{"compound": "TaW₃Mo₄", "space_group": "Pmmm, no. 47", "system": "vanadium dopant on a W site (site 2 of 2), 1 of 12 replaced", "method": "PBEsol", "average DOS within approximately ±0.4 eV of the Fermi level [states/eV per atom]": 0.479}